First-principles data

Crystal	Space group	System	Theory	Lowest zone-centre optic mode frequency (negative when imaginary) [cm^-1]
GaIn$_{3}$P$_{3}$Sb	R3m	under uniaxial strain of +1.5% in the [1$\bar{1}$00] direction	DFT-r2SCAN	39.87
Ga$_{2}$Zn$_{2}$Pt$_{2}$Al	R$\bar{3}$m	-	PET-MAD-S 1.6 (machine-learned potential)	22.25
FeSi-type AlPd	-	ε$_{biax}$ = +2% in the (001) plane	DFT-HSE06	116.3
VTlK$_{2}$Se$_{4}$	I$\bar{4}$2m	-	PET-OMat-S+D3(BJ) (machine-learned potential)	40.32